Computed values

With r2SCAN, we obtain for Ga₂O (space group P3̄m1) a theoretical density of 5.46 g/cc, a cohesion energy of 3.48 eV/atom and a density of states at the Fermi energy of 0.156 per eV per atom. In experiments on Ga2O (phase not stated), the density is 4.77 g/cm³.
With r²SCAN+rVV10, we obtain for AlTiSe₃ (space group Cmc2₁) a theoretical density of 4.44 g/cc, an energy relative to the most stable decomposition products of 44 meV/atom, a cohesion energy of 4.49 eV/atom and a density of states at the Fermi energy of 0.24 per eV per atom.